First-principles data

tetragonal ordered Si0.5Ge0.25Sn0.25 (No. 115) by mBJ => calculated electronic band gap 0.74 eV